Simulation summary

DFT-HSE06 run on alpha-GaN, (Mn_{Ga} + F_{N}) complex, charge +2, spin 2, about Cs symmetry, nucleus: Ga with 4 N at 1.93 to 1.95 Å, 3.25 Å from the atom with the most spin, mean of 2 alike (remark: the isotropic part lacks core polarization) finished: ⁶⁹Ga A-tensor eigenvalue of least magnitude = 15.0 MHz, ⁶⁹Ga A-tensor eigenvalue of intermediate magnitude = 15.7 MHz, gallium-69 hyperfine parameter along the principal axis of strongest coupling = 19.0 MHz